We ran a mean-field microkinetic model on rev-vdW-DF2 (worse than guessing on published processes) on thermal atomic layer deposition of rhodium on Rh(111) with Rh(EtCp)(chd) as the precursor and N₂H₄ as the co-reactant (doses: 10 Pa for 2 s then 100 Pa for 10 s, with 5 s purges, chd: 1,3-cyclohexadiene) (remark: this model missed its lab check; the model has no sink for the precursor's carbon, so any that stays limits growth; no growth of Rh, with solid C favoured; that may be false, as this functional puts deposition too far uphill) and found that its net per-cycle Rh growth at 100 °C is 0.00 atoms/nm² and its net per-cycle Rh growth at 200 °C is 0.00 atoms/nm². When thermal ALD of RhSi on silicon-terminated RhSi(011) (MnP structure type, b < a < c) with Rh(CH₂CHCH₂)₃ as the precursor followed by the co-reactants SiHCl₃ and then H₂ (doses: 10 Pa for 2 s then 100 Pa for 10 s then 100 Pa for 10 s, with 5 s purges) is calculated with a mean-field microkinetic model on optB88-vdW//rev-vdW-DF2 (worse than guessing on published processes) (remark: this model missed its lab check; growth from the precursor alone may be false; the precursor already loosens a ligand as it lands; the model has no sink for the precursor's carbon, so any that stays limits growth; unlimited, CVD-like growth from an endless supply of gas, off the film's composition, with solid C favoured), the net per-cycle Rh growth at 400 °C is 5.7 atoms/nm² and the net per-cycle Si growth at 400 °C is 2.4 atoms/nm².